Computed values

PET-OMat-S (machine-learned potential) run on RbCoC₄O₄ (space group I-4, No. 82) finished: single-crystal elastic constant C44 = 5.45 GPa, Hill-averaged Poisson ratio = 0.071, speed of sound (longitudinal, polycrystalline) = 2.557 km/s, vt (polycrystal) = 1.737 km/s, θD^el = 210.2 K
PET-OMat-S (machine-learned potential) run on ZrNbPd12Sb2 (space group I4/mmm) finished: single-crystal elastic constant C44 = 65.94 GPa, Hill-averaged Poisson ratio = 0.352, speed of sound (longitudinal, polycrystalline) = 4.487 km/s, vt (polycrystal) = 2.145 km/s, θD^el = 282.9 K
PET-OMat-S (machine-learned potential) run on NbRu₈ (space group I4/mmm, No. 139) finished: single-crystal elastic constant C44 = 170.1 GPa, Hill-averaged Poisson ratio = 0.295, speed of sound (longitudinal, polycrystalline) = 6.149 km/s, vt (polycrystal) = 3.318 km/s, θD^el = 454.1 K
MACE-MPA-0 (machine-learned potential) run on VMoFe (space group P4/nmm) finished: single-crystal elastic constant C44 = 96.18 GPa, Hill-averaged Poisson ratio = 0.331, speed of sound (longitudinal, polycrystalline) = 6.947 km/s, vt (polycrystal) = 3.493 km/s, θD^el = 487.8 K